Computed values

palladium monotelluride (0001) (P6₃/mmc) on top of Cu₂SnTe₃(010) (Imm2), lattice match 3 by r2SCAN+rVV10 -> work of separation 0.324 J/m², shortest distance across 2.56 Å, contact potential 0.280 eV
ML bismuth oxyiodide/titanium(0001) interface by r2SCAN+rVV10 -> unrelaxed work of separation 1.09 J/m², spacing 2.46 Å, work function of the contact 4.63 eV, change of vacuum level on adding the sheet -0.457 eV
CoGa(110) (Pm3̄m) on top of IGZO(112̄0) (R3m) by r2SCAN+rVV10 -> shortest distance across 1.95 Å, interface dipole 0.410 eV
P63/mmc Co(0001) on Fm-3m BaF2(111) by r2SCAN+rVV10 -> shortest distance across 2.12 Å, interface dipole 1.98 eV
tungsten carbide (112̄0) (P6̄m2)/silver thiophosphate (010) (Pmn2₁) Schottky contact by r2SCAN+rVV10 with HSE06 band edges (remark: this method failed a lab check: a barrier's change between two metals on one substrate) -> electron barrier 1.70 eV, hole barrier 0.592 eV
P41212 SiO2(101) on P63/mmc MoSe2(0001) by r2SCAN+rVV10 -> work of separation 0.345 J/m², shortest distance across 2.60 Å, interface dipole 1.95 eV
Zn₃Ba₂As₂O₂ (I4/mmm) by DFT (r2SCAN) -> formation energy -1.47 eV/atom
Tl(0001) on N-ended TaN(0001) (tungsten carbide structure) by r2SCAN+rVV10 -> work of separation 1.58 J/m², work of adhesion (at most twice the metal's surface energy) 0.938 J/m², contact angle 0 degrees, spacing 2.11 Å